First-principles data

wurtzite AlN with Sc on 33.3% of the cation sites ((0001) film at +2% biaxial strain, one quasi-random Al32Sc16N48 cell) was studied in r2SCAN+rVV10 (remark: not checked against measurements), where its longitudinal sound speed along c at open circuit equals 8.53 km/s.